r²SCAN+rVV10 shifted to the HSE06 gap gives monoclinic K2SiSe3 (C2/m) a photon energy hν at the 1 per micron onset of direct absorption of 3.41 eV, a calculated absorption onset relative to the band gap of 0.64 eV, a photon energy hν at the 10 per micron onset of direct absorption of 4.19 eV, an absorption coefficient at 589 nm from direct transitions of 0.00 per μm and an ideal PCE at 0.5 μm absorber thickness (direct transitions only) of 1.6 %. r²SCAN+rVV10 shifted to the HSE06 gap predicts that monoclinic (HCl)2(Cl2) (Cm) has a photon energy hν at the 1 per micron onset of direct absorption of 4.61 eV, a calculated absorption onset relative to the band gap of 0.43 eV, a photon energy hν at the 10 per micron onset of direct absorption of 5.33 eV, an absorption coefficient at 589 nm from direct transitions of 0.00 per μm and an ideal PCE at 0.5 μm absorber thickness (direct transitions only) of 0.0 %. r²SCAN shifted to the HSE06 gap+SOC gives triclinic Cs6U5O12(AsO4)4 (P-1) a photon energy hν at the 1 per micron onset of direct absorption of 3.91 eV, a calculated absorption onset relative to the band gap of 0.07 eV, a photon energy hν at the 10 per micron onset of direct absorption of 4.52 eV, an absorption coefficient at 589 nm from direct transitions of 0.00 per μm and an ideal PCE at 0.5 μm absorber thickness (direct transitions only) of 0.1 %. r²SCAN+U shifted to the HSE06 gap gives Pb2VO(SeO3)3 (P21/c) a photon energy hν at the 1 per micron onset of direct absorption of 4.56 eV, a calculated absorption onset relative to the band gap of 0.99 eV, a photon energy hν at the 10 per micron onset of direct absorption of 5.23 eV, an absorption coefficient at 589 nm from direct transitions of 0.00 per μm and an ideal PCE at 0.5 μm absorber thickness (direct transitions only) of 0.4 %. r²SCAN shifted to the HSE06 gap gives trigonal K2IrCuH6 (P-3m1) a photon energy hν at the 1 per micron onset of direct absorption of 3.46 eV, a calculated absorption onset relative to the band gap of 0.30 eV, a photon energy hν at the 10 per micron onset of direct absorption of 3.54 eV, an absorption coefficient at 589 nm from direct transitions of 0.00 per μm and an ideal PCE at 0.5 μm absorber thickness (direct transitions only) of 1.9 %. r²SCAN shifted to the HSE06 gap predicts that EuI2·2H2O (C2/c) has a photon energy hν at the 1 per micron onset of direct absorption of 4.04 eV, a calculated absorption onset relative to the band gap of 0.50 eV, a photon energy hν at the 10 per micron onset of direct absorption of 4.47 eV, an absorption coefficient at 589 nm from direct transitions of 0.00 per μm and an ideal PCE at 0.5 μm absorber thickness (direct transitions only) of 0.0 %. r²SCAN+U+rVV10 shifted to the HSE06 gap predicts that monoclinic Ni(H2PO4)2·2H2O (P21/c) has a photon energy hν at the 1 per micron onset of direct absorption of 6.13 eV, a calculated absorption onset relative to the band gap of 0.08 eV, a photon energy hν at the 10 per micron onset of direct absorption of 7.06 eV, an absorption coefficient at 589 nm from direct transitions of 0.00 per μm and an ideal PCE at 0.5 μm absorber thickness (direct transitions only) of 0.0 %. r²SCAN+rVV10 shifted to the HSE06 gap predicts that K2Sn3Br8 (C2/m) has a photon energy hν at the 1 per micron onset of direct absorption of 3.50 eV, a calculated absorption onset relative to the band gap of 0.28 eV, a photon energy hν at the 10 per micron onset of direct absorption of 3.79 eV, an absorption coefficient at 589 nm from direct transitions of 0.00 per μm and an ideal PCE at 0.5 μm absorber thickness (direct transitions only) of 1.3 %. r²SCAN+rVV10 shifted to the HSE06 gap predicts that trigonal Rb2KIrCl6 (P-3m1) has a photon energy hν at the 1 per micron onset of direct absorption of 3.93 eV, a calculated absorption onset relative to the band gap of 0.31 eV, a photon energy hν at the 10 per micron onset of direct absorption of 5.59 eV, an absorption coefficient at 589 nm from direct transitions of 0.00 per μm and an ideal PCE at 0.5 μm absorber thickness (direct transitions only) of 0.2 %. r²SCAN shifted to the HSE06 gap gives Ca5Ti2N6 (C2/c) a photon energy hν at the 1 per micron onset of direct absorption of 3.02 eV, a calculated absorption onset relative to the band gap of 0.23 eV, a photon energy hν at the 10 per micron onset of direct absorption of 3.45 eV, an absorption coefficient at 589 nm from direct transitions of 0.00 per μm and an ideal PCE at 0.5 μm absorber thickness (direct transitions only) of 3.9 %. r²SCAN+rVV10 shifted to the HSE06 gap predicts that tetragonal TlHBr2 (I4/mcm) has a photon energy hν at the 1 per micron onset of direct absorption of 3.61 eV, a calculated absorption onset relative to the band gap of 0.86 eV, a photon energy hν at the 10 per micron onset of direct absorption of 4.38 eV, an absorption coefficient at 589 nm from direct transitions of 0.00 per μm and an ideal PCE at 0.5 μm absorber thickness (direct transitions only) of 0.7 %. r²SCAN+rVV10 shifted to the HSE06 gap predicts that C34H30N2NiO12 (P-1) has a photon energy hν at the 1 per micron onset of direct absorption of 3.55 eV, a calculated absorption onset relative to the band gap of 0.26 eV, a photon energy hν at the 10 per micron onset of direct absorption of 3.60 eV, an absorption coefficient at 589 nm from direct transitions of 0.00 per μm and an ideal PCE at 0.5 μm absorber thickness (direct transitions only) of 1.3 %. r²SCAN+rVV10 shifted to the HSE06 gap predicts that monoclinic KSbCl4 (C2/c) has a photon energy hν at the 1 per micron onset of direct absorption of 4.01 eV, a calculated absorption onset relative to the band gap of 0.48 eV, a photon energy hν at the 10 per micron onset of direct absorption of 4.15 eV, an absorption coefficient at 589 nm from direct transitions of 0.00 per μm and an ideal PCE at 0.5 μm absorber thickness (direct transitions only) of 0.1 %. r²SCAN+rVV10 shifted to the HSE06 gap predicts that triclinic TcH3C2O2Cl2 (P-1) has a photon energy hν at the 1 per micron onset of direct absorption of 2.96 eV, a calculated absorption onset relative to the band gap of 0.02 eV, a photon energy hν at the 10 per micron onset of direct absorption of 3.02 eV, an absorption coefficient at 589 nm from direct transitions of 0.00 per μm and an ideal PCE at 0.5 μm absorber thickness (direct transitions only) of 4.4 %. r²SCAN+rVV10 shifted to the HSE06 gap gives Ca[B(OH)4]2 (P-1) a photon energy hν at the 1 per micron onset of direct absorption of 8.23 eV, a calculated absorption onset relative to the band gap of 0.97 eV, a photon energy hν at the 10 per micron onset of direct absorption of 8.92 eV, an absorption coefficient at 589 nm from direct transitions of 0.00 per μm and an ideal PCE at 0.5 μm absorber thickness (direct transitions only) of 0.0 %. r²SCAN shifted to the HSE06 gap gives orthorhombic CsAuF4 (Immm) a photon energy hν at the 1 per micron onset of direct absorption of 4.80 eV, a calculated absorption onset relative to the band gap of 0.24 eV, a photon energy hν at the 10 per micron onset of direct absorption of 6.58 eV, an absorption coefficient at 589 nm from direct transitions of 0.00 per μm and an ideal PCE at 0.5 μm absorber thickness (direct transitions only) of 0.0 %. r²SCAN+U shifted to the HSE06 gap predicts that perovskite NaUO3 has a photon energy hν at the 1 per micron onset of direct absorption of 4.93 eV, a calculated absorption onset relative to the band gap of 1.16 eV, a photon energy hν at the 10 per micron onset of direct absorption of 5.23 eV, an absorption coefficient at 589 nm from direct transitions of 0.00 per μm and an ideal PCE at 0.5 μm absorber thickness (direct transitions only) of 0.0 %. r²SCAN+rVV10 shifted to the HSE06 gap gives monoclinic C11H15NO2 (P21) a photon energy hν at the 1 per micron onset of direct absorption of 5.38 eV, a calculated absorption onset relative to the band gap of 0.07 eV, a photon energy hν at the 10 per micron onset of direct absorption of 5.63 eV, an absorption coefficient at 589 nm from direct transitions of 0.00 per μm and an ideal PCE at 0.5 μm absorber thickness (direct transitions only) of 0.0 %. r²SCAN shifted to the HSE06 gap predicts that orthorhombic BaB2S4 (Cccm) has a photon energy hν at the 1 per micron onset of direct absorption of 4.24 eV, a calculated absorption onset relative to the band gap of 0.89 eV, a photon energy hν at the 10 per micron onset of direct absorption of 4.88 eV, an absorption coefficient at 589 nm from direct transitions of 0.00 per μm and an ideal PCE at 0.5 μm absorber thickness (direct transitions only) of 0.0 %. r²SCAN shifted to the HSE06 gap predicts that monoclinic Np(PO4)F (P21/c) has a photon energy hν at the 1 per micron onset of direct absorption of 3.69 eV, a calculated absorption onset relative to the band gap of 0.05 eV, a photon energy hν at the 10 per micron onset of direct absorption of 5.34 eV, an absorption coefficient at 589 nm from direct transitions of 0.00 per μm and an ideal PCE at 0.5 μm absorber thickness (direct transitions only) of 0.5 %. r²SCAN shifted to the HSE06 gap gives monoclinic NaBi(SO4)2 (P21/m) a photon energy hν at the 1 per micron onset of direct absorption of 6.08 eV, a calculated absorption onset relative to the band gap of 0.24 eV, a photon energy hν at the 10 per micron onset of direct absorption of 6.16 eV, an absorption coefficient at 589 nm from direct transitions of 0.00 per μm and an ideal PCE at 0.5 μm absorber thickness (direct transitions only) of 0.0 %. r²SCAN+rVV10 shifted to the HSE06 gap gives Tl6SnCl8 (R-3) a photon energy hν at the 1 per micron onset of direct absorption of 3.61 eV, a calculated absorption onset relative to the band gap of 0.07 eV, a photon energy hν at the 10 per micron onset of direct absorption of 3.67 eV, an absorption coefficient at 589 nm from direct transitions of 0.00 per μm and an ideal PCE at 0.5 μm absorber thickness (direct transitions only) of 0.8 %. r²SCAN+rVV10 shifted to the HSE06 gap gives triclinic C18H18SiSn (P-1) a photon energy hν at the 1 per micron onset of direct absorption of 5.03 eV, a calculated absorption onset relative to the band gap of 0.03 eV, a photon energy hν at the 10 per micron onset of direct absorption of 5.20 eV, an absorption coefficient at 589 nm from direct transitions of 0.00 per μm and an ideal PCE at 0.5 μm absorber thickness (direct transitions only) of 0.0 %. r²SCAN+rVV10 shifted to the HSE06 gap gives monoclinic BaPb2O2S (P21/m) a photon energy hν at the 1 per micron onset of direct absorption of 3.18 eV, a calculated absorption onset relative to the band gap of 0.15 eV, a photon energy hν at the 10 per micron onset of direct absorption of 3.43 eV, an absorption coefficient at 589 nm from direct transitions of 0.00 per μm and an ideal PCE at 0.5 μm absorber thickness (direct transitions only) of 2.7 %. r²SCAN shifted to the HSE06 gap predicts that trigonal K3PaU2O9 (P-3m1) has a photon energy hν at the 1 per micron onset of direct absorption of 5.93 eV, a calculated absorption onset relative to the band gap of 2.03 eV, a photon energy hν at the 10 per micron onset of direct absorption of 5.98 eV, an absorption coefficient at 589 nm from direct transitions of 0.00 per μm and an ideal PCE at 0.5 μm absorber thickness (direct transitions only) of 0.0 %. r²SCAN+rVV10 shifted to the HSE06 gap predicts that triclinic C18H17NO3S (P-1) has a photon energy hν at the 1 per micron onset of direct absorption of 3.03 eV, a calculated absorption onset relative to the band gap of 0.06 eV, a photon energy hν at the 10 per micron onset of direct absorption of 3.07 eV, an absorption coefficient at 589 nm from direct transitions of 0.00 per μm and an ideal PCE at 0.5 μm absorber thickness (direct transitions only) of 4.2 %. r²SCAN shifted to the HSE06 gap gives Sr4OF6 (P42/nmc) a photon energy hν at the 1 per micron onset of direct absorption of 5.57 eV, a calculated absorption onset relative to the band gap of 0.11 eV, a photon energy hν at the 10 per micron onset of direct absorption of 6.62 eV, an absorption coefficient at 589 nm from direct transitions of 0.00 per μm and an ideal PCE at 0.5 μm absorber thickness (direct transitions only) of 0.0 %. r²SCAN+rVV10 shifted to the HSE06 gap predicts that trigonal CsTlTcCl6 (P-31c) has a photon energy hν at the 1 per micron onset of direct absorption of 3.03 eV, a calculated absorption onset relative to the band gap of 0.06 eV, a photon energy hν at the 10 per micron onset of direct absorption of 3.10 eV, an absorption coefficient at 589 nm from direct transitions of 0.00 per μm and an ideal PCE at 0.5 μm absorber thickness (direct transitions only) of 3.6 %. r²SCAN shifted to the HSE06 gap gives monoclinic Ba3WO6 (P21/c) a photon energy hν at the 1 per micron onset of direct absorption of 4.69 eV, a calculated absorption onset relative to the band gap of 0.42 eV, a photon energy hν at the 10 per micron onset of direct absorption of 5.03 eV, an absorption coefficient at 589 nm from direct transitions of 0.00 per μm and an ideal PCE at 0.5 μm absorber thickness (direct transitions only) of 0.0 %. r²SCAN+rVV10 shifted to the HSE06 gap gives trigonal SrHoInBr6 (P-31c) (remark: 4f levels left out) a photon energy hν at the 1 per micron onset of direct absorption of 4.10 eV, a calculated absorption onset relative to the band gap of 0.24 eV, a photon energy hν at the 10 per micron onset of direct absorption of 4.31 eV, an absorption coefficient at 589 nm from direct transitions of 0.00 per μm and an ideal PCE at 0.5 μm absorber thickness (direct transitions only) of 0.0 %. r²SCAN+U shifted to the HSE06 gap predicts that olivine LiFeAsO4 (Pnma) has a photon energy hν at the 1 per micron onset of direct absorption of 4.07 eV, a calculated absorption onset relative to the band gap of 1.31 eV, a photon energy hν at the 10 per micron onset of direct absorption of 5.40 eV, an absorption coefficient at 589 nm from direct transitions of 0.00 per μm and an ideal PCE at 0.5 μm absorber thickness (direct transitions only) of 0.8 %. r²SCAN+rVV10 shifted to the HSE06 gap gives monoclinic C10H15N3O4 (Pc) a photon energy hν at the 1 per micron onset of direct absorption of 2.83 eV, a calculated absorption onset relative to the band gap of 0.22 eV, a photon energy hν at the 10 per micron onset of direct absorption of 2.83 eV, an absorption coefficient at 589 nm from direct transitions of 0.00 per μm and an ideal PCE at 0.5 μm absorber thickness (direct transitions only) of 4.8 %.